DFT results

When monoclinic Rb2Te5 (C2/m) is calculated with HSEsol, the static dielectric constant is 22.1.